Simulation summary

* Sn2Ag3Ni3 (space group Pmm2), neutral nickel antisite on the tin site (site 2 of 2), 32-atom supercell: r2SCAN meta-GGA mean outward shift of the defect site's first shell of neighbours -0.069 Å, largest shift of a host atom 0.247 Å
* Sn6Mg5Ca (space group C2/m), (010)-oriented surface, d_slab = 7.2 Å: r2SCAN meta-GGA surface energy 0.56 J/m2
* InSnSbTe4 (space group R3m), two-dimensional (2D) nanosheet, number of layers: 2: rev-vdW-DF2 (remark: doubtful: the gap is so narrow that the bands may be crossed or inverted) calculated smallest direct gap 0.407 eV
* Ti2WCuAl8 (space group Amm2), Hg substituting for Al (next to 6 Al, 2 Cu, 2 Ti and 2 W), 1 in 24: r2SCAN meta-GGA density of states within about 0.4 eV of the Fermi level 0.388 states/eV per atom
* NaCl-type neptunium monosulfide, neutral sulfur interstitial, 32-atom supercell: rMS-RPBEl density of states within about 0.4 eV of the Fermi level 2.701 states/eV per atom, spin polarisation near the Fermi level 82.40 %, net spin moment of the cell 66.21 μB, largest spin moment on one atom 3.868 μB
* ReMoS4 (space group Pmmn), two-dimensional (2D) nanosheet, 1L: r2SCAN+D3(BJ) mean distance to the nearest neighbour 2.384 Å, height between the outermost atoms 3.233 Å, lattice constant a 3.139 Å, lattice constant b 5.542 Å
* ZnLiNaSe2 (space group C2/m), (010)-oriented surface, d_slab = 4.0 Å: AM05 electron affinity 2.21 eV
* Ni3Sn (space group P63/mmc), Li substituting for Sn, 1 in 6: r2SCAN meta-GGA density of states within about 0.4 eV of the Fermi level 1.042 states/eV per atom